AlN(110) surface in Fm-3m, cubic, 11.5-Å-thick slab by DFT (PBEsol) → electron affinity 3.41 eV; vs experiment: AlN (wurtzite, P63mc): electron affinity 1.9 eV (298 K)
Ge2NBr in Pmn21, orthorhombic, sheet, 2-layer by HSE06@PBE → electron affinity 4.13 eV
rock-salt YbS(001) surface, 14.1-Å-thick slab by HSEsol (remark: 4f levels left out) → electron affinity 2.90 eV
Si2GeSn in R3m, (11-20) surface, 6.1 Å film, hydrogen-capped by DFT-LDA → electron affinity 3.40 eV
TiWO5(100) surface in Pmn21, orthorhombic, 3.8-Å-thick slab by HSE03 → electron affinity 3.90 eV
CdSb-type ZnSb(010) surface, 7.7-Å-thick slab by DFT (PBEsol) → electron affinity 3.98 eV
thortveitite-type Mg2As2O7(110) surface, 5.2-Å-thick slab by DFT (PBE) → electron affinity 4.51 eV
BaCdPF in P4/nmm, (100) surface, 10.9 Å film by DFT (PBE) → electron affinity 2.68 eV
galena (PbS), (001)-oriented surface, 12.0-Å-thick slab by DFT (PBE) → electron affinity 3.16 eV; vs experiment: PbS (Fm-3m): electron affinity 4.6 eV (300 K)
α-ZnCl2(110) surface, 5.8-Å-thick slab by PBE+D3 → electron affinity 2.97 eV
CdCl2 in R-3m, rhombohedral, sheet, 1-layer by HSE06@PBE → electron affinity 3.59 eV
ordered Hf0.5Zr0.5Se2, sheet by DFT (PBE) → electron affinity 5.08 eV
NaLiSe(110) surface in F-43m, cubic, 9.2-Å-thick slab by DFT-LDA (remark: doubtful: the cells may differ in a second way, such as a distortion that only some of them made, so their differences needn't come from the stated change) → electron affinity 2.06 eV
InGaSSe in P63mc, hexagonal, sheet, 4-layer by HSE06@PBE (remark: doubtful) → electron affinity 4.60 eV
Hg5SSe4 in R3m, (11-20) surface, 8.6 Å film by WC → electron affinity 4.76 eV
CdSnP2(11-20) surface in P3m1, trigonal, 4.1-Å-thick slab by DFT (PBEsol) → electron affinity 4.05 eV; vs experiment: CdSnP2 (chalcopyrite, I-42d): electron affinity 4.41 eV
SnSi3C4 in P3m1, (11-20) surface, 6.4 Å film by DFT-LDA → electron affinity 4.69 eV
ordered Mg0.25Cd0.75Te(11-20) surface in R3m, rhombohedral, 6.9-Å-thick slab by DFT (PBEsol) → electron affinity 3.65 eV
orthorhombic SrZrO3(001) surface in Pnma, orthorhombic, 5.8-Å-thick slab by HSE06@PBE → electron affinity 1.69 eV
Al3PAs2 in I-4m2, (100) surface, 5.9 Å film by PBE+D3 → electron affinity 5.11 eV
CdZnO2, (11-20) film, about 8 Å thick (on the ordered crystal's own axes), with Mg for the outermost Cd by HSE06@PBE → electron affinity 4.33 eV
In2SeS in P3m1, sheet, 4 layers by PBE+D3(BJ) (remark: doubtful) → electron affinity 4.62 eV
Na2PtH6(110) surface in Fm-3m, cubic, 10.2-Å-thick slab by r2SCAN meta-GGA → electron affinity 2.41 eV
Sb2S3 in R-3m, rhombohedral, sheet, 1-layer by PBE+D3(BJ) → electron affinity 5.06 eV
Cd5HgS6(010) surface in Cm, monoclinic, 6.3-Å-thick slab by r2SCAN meta-GGA → electron affinity 4.07 eV
MgPb3I8 in P2/m, sheet, 2 layers by revPBE+D3(BJ) → electron affinity 3.21 eV
1T-PtSSe, sheet, 1-layer by r2SCAN meta-GGA (remark: doubtful) → electron affinity 4.87 eV
PbCdTe2 in R3m, rhombohedral, sheet, 2-layer by PBE0@PBE → electron affinity 4.13 eV
SnF2(001) surface in P41212, tetragonal, 10.7-Å-thick slab by DFT (PBE) → electron affinity 2.29 eV
MoTeSe, sheet by r2SCAN meta-GGA → electron affinity 3.98 eV
InTaS2Se2 in Pm, sheet, 1 layer by DFT-LDA (remark: doubtful) → electron affinity 5.58 eV
As4P3I3 in Cm, sheet, 1 layer by PBE+D3(BJ) (remark: doubtful) → electron affinity 4.90 eV